DFT results

Formula  Space group  Method  Remark  Formation energy referenced to the C2 phases of TiMoGe$_{2}$Si$_{2}$ and TiWGe$_{2}$Si$_{2}$ [meV/atom]
Ge$_{4}$MoSi$_{4}$Ti$_{2}$W  C2, monoclinic  r2SCAN+rVV10  doubtful: it includes the strain energy of another functional's geometry  -0.204